| Formula | Symmetry | Case | Method | Remark | Result |
|---|---|---|---|---|---|
| Rh₂CaB₂ | Fddd | r2SCAN structure, axes a < b < c | LAK | - | ballistic conductance per unit area across the (111) plane 0.191 ×10¹⁵ S/m² |
| CsCl-type RuSi | - | - | TASK | not checked against measurements | ballistic conductance per unit area across the (001) plane 0.382 ×10¹⁵ S/m²; ballistic conductance per unit area across the (110) plane 0.377 ×10¹⁵ S/m²; ballistic conductance per unit area across the (111) plane 0.379 ×10¹⁵ S/m²; ⟨G/A⟩ in the ballistic limit, averaged over all plane normals 0.378 ×10¹⁵ S/m² |
| Ni₂LiSi | Fm3̄m | - | RPBE | not checked against measurements | ballistic conductance per unit area across the (001) plane 1.11 ×10¹⁵ S/m²; ballistic conductance per unit area across the (110) plane 1.15 ×10¹⁵ S/m²; ballistic conductance per unit area across the (111) plane 1.18 ×10¹⁵ S/m²; ⟨G/A⟩ in the ballistic limit, averaged over all plane normals 1.15 ×10¹⁵ S/m² |
| W3NiB3 | Cmcm | r2SCAN structure, axes a < b < c | hybrid DFT (HSE06) | - | ballistic conductance per unit area across the (111) plane 0.477 ×10¹⁵ S/m² |
| purple plague (Al₂Au) | Fm3̄m | - | TASK | not checked against measurements | ballistic conductance per unit area across the (001) plane 0.718 ×10¹⁵ S/m²; ballistic conductance per unit area across the (110) plane 0.710 ×10¹⁵ S/m²; ballistic conductance per unit area across the (111) plane 0.748 ×10¹⁵ S/m²; ⟨G/A⟩ in the ballistic limit, averaged over all plane normals 0.727 ×10¹⁵ S/m² |
| Ga₂BaH₂ | P3̄m1 | r2SCAN structure | DFT (r2SCAN) | its Fermi surface is small, so slight doping could change this greatly | ballistic conductance per unit area across the (0001) plane 0.0348 ×10¹⁵ S/m²; ballistic conductance per unit area across the (101̄0) plane 0.0436 ×10¹⁵ S/m²; ballistic conductance per unit area across the (112̄0) plane 0.0432 ×10¹⁵ S/m²; ballistic conductance per unit area across the (101̄1) plane 0.0400 ×10¹⁵ S/m² |
| YCoAl2 | Cmcm | r2SCAN structure, axes a < c < b | DFT (r2SCAN) | - | ballistic conductance per unit area across the (001) plane 0.554 ×10¹⁵ S/m²; ballistic conductance per unit area across the (100) plane 0.636 ×10¹⁵ S/m²; ballistic conductance per unit area across the (010) plane 0.395 ×10¹⁵ S/m²; ballistic conductance per unit area across the (110) plane 0.617 ×10¹⁵ S/m²; ballistic conductance per unit area across the (101) plane 0.627 ×10¹⁵ S/m²; ballistic conductance per unit area across the (011) plane 0.533 ×10¹⁵ S/m² |
| MnP-type ZrTe | - | r2SCAN structure, axes b < c < a | DFT (PBEsol) | - | ballistic conductance per unit area across the (111) plane 0.222 ×10¹⁵ S/m² |
| ullmannite NiSbS | - | r2SCAN structure | r2SCAN+SOC | - | ballistic conductance per unit area across the (001) plane 0.268 ×10¹⁵ S/m²; ballistic conductance per unit area across the (110) plane 0.257 ×10¹⁵ S/m²; ballistic conductance per unit area across the (111) plane 0.256 ×10¹⁵ S/m² |
| LuPtSn | P-62m | r2SCAN structure | hybrid DFT (HSE06) | - | ballistic conductance per unit area across the (0001) plane 0.402 ×10¹⁵ S/m²; ballistic conductance per unit area across the (101̄0) plane 0.182 ×10¹⁵ S/m²; ballistic conductance per unit area across the (112̄0) plane 0.176 ×10¹⁵ S/m²; ballistic conductance per unit area across the (101̄1) plane 0.375 ×10¹⁵ S/m² |
| LaCoAl4 | Pmma | r2SCAN structure, axes b < c < a | DFT (r2SCAN) | - | ballistic conductance per unit area across the (001) plane 0.123 ×10¹⁵ S/m²; ballistic conductance per unit area across the (100) plane 0.119 ×10¹⁵ S/m²; ballistic conductance per unit area across the (010) plane 0.100 ×10¹⁵ S/m²; ballistic conductance per unit area across the (110) plane 0.110 ×10¹⁵ S/m²; ballistic conductance per unit area across the (101) plane 0.128 ×10¹⁵ S/m²; ballistic conductance per unit area across the (011) plane 0.111 ×10¹⁵ S/m² |
| TiB | Pnma | - | DFT (PBEsol) | not checked against measurements | ballistic conductance per unit area across the (001) plane 0.567 ×10¹⁵ S/m²; ballistic conductance per unit area across the (100) plane 0.524 ×10¹⁵ S/m²; ballistic conductance per unit area across the (010) plane 1.04 ×10¹⁵ S/m²; ballistic conductance per unit area across the (110) plane 0.955 ×10¹⁵ S/m²; ballistic conductance per unit area across the (101) plane 0.544 ×10¹⁵ S/m²; ballistic conductance per unit area across the (011) plane 0.909 ×10¹⁵ S/m² |
| CaPdPb | Pnma | r2SCAN structure, axes b < a < c | DFT (r2SCAN) | - | ballistic conductance per unit area across the (111) plane 0.375 ×10¹⁵ S/m² |
| LaBi | Fm-3m | r2SCAN structure | r2SCAN+SOC | without dispersion, so weakly bound layers or chains may lie too far apart | ballistic conductance per unit area across the (001) plane 0.0723 ×10¹⁵ S/m²; ballistic conductance per unit area across the (110) plane 0.0741 ×10¹⁵ S/m²; ballistic conductance per unit area across the (111) plane 0.0761 ×10¹⁵ S/m² |
| PdNiTe | Pnma | r2SCAN structure, axes b < c < a | LAK | - | ballistic conductance per unit area across the (111) plane 0.498 ×10¹⁵ S/m² |
| Au3In | Pmmn | with the a axis shorter than b | DFT (r2SCAN) | not checked against measurements | ballistic conductance per unit area across the (001) plane 0.723 ×10¹⁵ S/m²; ballistic conductance per unit area across the (100) plane 0.833 ×10¹⁵ S/m²; ballistic conductance per unit area across the (010) plane 0.809 ×10¹⁵ S/m²; ballistic conductance per unit area across the (110) plane 0.843 ×10¹⁵ S/m²; ballistic conductance per unit area across the (101) plane 0.807 ×10¹⁵ S/m²; ballistic conductance per unit area across the (011) plane 0.772 ×10¹⁵ S/m² |